Computed values

[r²SCAN+rVV10] dried amorphous SiO2, with strained, exposed Si and 1.4 free OH per nm², reaction O-H* + WF6 → O-WF5* + HF (first ligand exchange), 1.45 nm² cell (remark: one patch of a glass that a learned potential made): highest occupied level of the slab (after the step, with any gaseous product gone, relative to vacuum) = -8.05 eV, lowest unoccupied level of the slab (after the step, with any gaseous product gone, relative to vacuum) = -4.93 eV, change in the cell's outward dipole (after the step, with any gaseous product gone, from the surface before the step) = -0.04 e Å